Task: estimate the r2SCAN meta-GGA result for SnAlZn3Ag3 [No. 6] (remark: doubtful).
Answer: N(E) within ~0.2 eV of EF 0.260 states/eV per atom

Task: estimate the DFT-LDA result for Ge3SiC2 [P3m1] (at 0.5 GPa).
Answer: N(E) within ~0.2 eV of EF 0.295 states/eV per atom

Q: What does DFT (PBE) give for Ir2Cu [I4/mcm] (+1% biaxial strain in the (001) plane)?
A: The N(E) within ~0.2 eV of EF is 1.290 states/eV per atom.

Task: estimate the r2SCAN+SOC result for a sheet of WNbS4.
Answer: N(E) within ~0.2 eV of EF 0.391 states/eV per atom

Q: What does AM05 give for Mo2W [No. 69] (same cell size and shape as NbMo2)?
A: The N(E) within ~0.2 eV of EF is 0.545 states/eV per atom and the Fermi velocity averaged over the Fermi surface is 7.504 10⁵ m/s.

Q: What does WC give for TiGe [P63/mmc] (started as P63/mmc)?
A: The N(E) within ~0.2 eV of EF is 0.262 states/eV per atom and the Fermi velocity averaged over the Fermi surface is 3.351 10⁵ m/s.

Task: estimate the SCAN result for In4CN3 [No. 221].
Answer: N(E) within ~0.2 eV of EF 0.318 states/eV per atom

Q: What does DFT (PBE) give for CuVO2 [No. 194] (3 GPa)?
A: The N(E) within ~0.2 eV of EF is 0.640 states/eV per atom, the spin polarisation near the Fermi level is 95.87 % and the highest spin magnetic moment among all atomic sites is 1.746 μ_B.

Task: estimate the DFT (PBE) result for NbP [P63/mmc].
Answer: N(E) within ~0.2 eV of EF 0.416 states/eV per atom and Fermi velocity averaged over the Fermi surface 3.620 10⁵ m/s

Task: estimate the LAK result for Hf2CGe [No. 44].
Answer: N(E) within ~0.2 eV of EF 0.652 states/eV per atom and Fermi velocity averaged over the Fermi surface 3.464 10⁵ m/s

Q: What does DFT (PBEsol) give for Fe3NiB4 [Imm2] (+1.2% biaxial strain in the (010) plane)?
A: The N(E) within ~0.2 eV of EF is 0.536 states/eV per atom, the spin polarisation near the Fermi level is -54.49 %, the highest spin magnetic moment among all atomic sites is 1.402 μ_B, the strain energy is 3.221 meV/atom and the average in-plane stress (tensile positive) is 5.504 GPa.

Task: estimate the SCAN result for CoPdNiSi6 [Imm2] (+1.6% uniaxial strain along [010]).
Answer: N(E) within ~0.2 eV of EF 0.151 states/eV per atom